Compound	Symmetry	Case	Functional	Result	expt.
NaCl-type CsF	-	-	r2SCAN meta-GGA	average electron effective mass 0.42 m_0	-
O3-NaCoO2	R-3m	neutral O vacancy, 28-atom cell	HSE06 hybrid DFT	calculated widest band gap in the vicinity of the Fermi level 2.501 eV; calculated energy gap between occupied and unoccupied states 2.501 eV	-
β-Cl$_{2}$Mg	-	freestanding sheet, 2 layers	PBE+D3	calculated E$_{g}$ 5.97 eV	bulk Cl2Mg (R-3m): band gap = 9.2 eV
trigonal N$_{2}$SiZn	P3m1	-	DFT (PBEsol)	B$_{0}$ 186 GPa	-